DFT results

DFT-PBEsol gives orthorhombic RhPtNi₂Cu₄ (Fmm2) an energy of mixing from PtNiCu2 and RhNiCu2 in the Pmm2 structure of 0.884 meV/atom, a Poisson's ratio (Hill average) of 0.339, a longitudinal speed of sound in a polycrystal of 5.115 km/s, a transverse speed of sound in a polycrystal of 2.526 km/s and an elastic Debye temperature of 369.3 K.